CH3NC(CH3)NCH(ads) → CH3NC(CH3)NC(ads) + H(ads) on the Co(0001) surface / RPBE//rev-vdW-DF2 / energy barrier for the surface reaction from the adsorbed initial state 1.42 eV
amorphous ZrO2, reaction Zr-O + H2S → Zr-SH + H-O of one molecule with one Zr-O bond, at one 2.23 Å bond picked for a low transition state, with the attacked Zr bonded to 6 O, and the leaving O to 4 Zr at angles of 96°, 100° and 121° to the bond / PBE0-D3(BJ) on r²SCAN+rVV10 geometries (remark: not checked against measurements; a learned potential made the glass; other bonds change too; the search is unsure in glasses with a metal) / initial-state energy (molecule next to the bond) referenced to the free gas and the bare glass 0.67 eV